First-principles data

compound  system  functional  remark  W 4f7/2 XPS peak position on a Fermi-referenced binding-energy scale calibrated with one measured line [eV]  W 4f7/2 relative binding energy (substrate line set to zero) [eV]
bare W(110) surface  surface W atom (bonded to 10 W, and to Cl of the adsorbate; level with the adsorbate-free surface's top heavy atom; one of 4 alike) beside reacted TiCl4 (split into Cl2Ti (on W) and 2 × Cl (on W)), coverage 0.88 per nm²  RPBE ΔSCF on r²SCAN+rVV10 geometries  its lab check passed, but had no case like this; other products may be lower  31.22  -0.18